DFT results

Within r²SCAN, Li4CuBr5 (space group R3m) (-1% uniaxial strain parallel to [11-20]) is found to have an atomic volume of 24 A^3/atom.

Within HSE03, RuFeCoGa (space group P4/nmm) is found to have a D(E) averaged from about 0.4 eV below to about 0.4 eV above EF of 0.449 states/eV per atom, a degree of spin polarisation around EF of -20.07 % and a maximum local spin moment of 3.286 Bohr magnetons.

Within SevenNet-0 (machine-learned potential), LaAl2Si2 (space group P-3m1) is found to have a formation energy from the elements of -0.5 eV atom⁻¹.

Within HSE06, Pd2CuSn (space group P4/mmm) (at a pressure of 4 GPa) (remark: without LO-TO splitting) is found to have a maximum zone-center phonon frequency (no LO-TO splitting) of 210 1/cm.

Ba3Al2In4 (space group C2/m) (on the lattice of Sr3Al2In4) was studied in r²SCAN, where its computed VBM–CBM gap equals 0.0 eV.

Nb4Se3S5 (space group P3m1) was studied in r²SCAN+D3(BJ), where its mass per unit volume equals 5.235 g/cm³, its mean NN distance equals 2.502 Å, its a equals 6.827 Å and its unit cell dimension c equals 6.041 Å.

Sr2CuNi3P4 (space group P-4m2) was studied in PET-OMat-S (machine-learned potential), where its elastic constant C44 equals 75.45 GPa, its Poisson's ratio from the Hill-averaged bulk and shear moduli equals 0.253, its longitudinal wave speed cL in a polycrystal equals 5.556 km s⁻¹, its polycrystalline shear wave velocity equals 3.195 km s⁻¹ and its θD from elastic constants equals 420.6 K.

Ba2ScBiSn2O9 (space group Cmmm) was studied in r²SCAN, where its strong optical absorption onset E_onset at 10 μm⁻¹ equals 3.294 eV, its R(589 nm) equals 17.06 %, its n(589 nm) equals 2.407, its extinction coefficient κ (λ = 589 nm) equals 0.000, its n(193 nm) equals 1.965 and its extinction coefficient κ (λ = 193 nm) equals 0.679.

FeRh4ZnCd2 (space group P4/mmm) was studied in GGA-PBEsol (remark: not the ground state), where its lowest ω_opt(Γ) (< 0 if imaginary) equals 46.62 1/cm.

Rh2Pd7 (space group Fmmm) was studied in HISS (remark: doubtful), where its atomic volume equals 15 A^3/atom.

Within GGA-PBEsol, NpOSe (space group P4/nmm) (+2.4% [100] uniaxial strain, lateral dimensions fixed) is found to have a mean NN distance of 2.526 Å, a minimum distance from Se to its nearest neighbors of 3.025 Å and a distance from selenium to the furthest atom in its first coordination sphere of 3.256 Å.

Within HSE06+D3(BJ), HfS2 (space group P-6m2) (remark: doubtful) is found to have a n(589 nm) of 3.049 and an extinction coefficient κ (λ = 589 nm) of 0.478. In experiments on HfS2 (P-3m1), the refractive index is 2.49.

BaB2HfO6 (space group R-3) was studied in MACE-MPA-0+D3(BJ) (machine-learned potential), where its elastic constant C44 equals 26.34 GPa, its Poisson's ratio from the Hill-averaged bulk and shear moduli equals 0.312, its longitudinal wave speed cL in a polycrystal equals 5.328 km s⁻¹, its polycrystalline shear wave velocity equals 2.786 km s⁻¹ and its θD from elastic constants equals 393.5 K.

Li3BrI2 (space group Imm2) was studied in LDA, where its bulk modulus equals 19 GPa.

Within rev-vdW-DF2, PdS2Cl6 (space group P-1) is found to have an a of 4.318 Å, a b lattice parameter of 6.689 Å, a unit cell dimension c of 8.151 Å, a mass per unit volume of 2.830 g/cm³ and a mean NN distance of 2.137 Å.

MoIr3 (space group P63/mmc) (+1.5% uniaxial strain along [1-100]) was studied in HSE06, where its computed VBM–CBM gap equals 0.0 eV.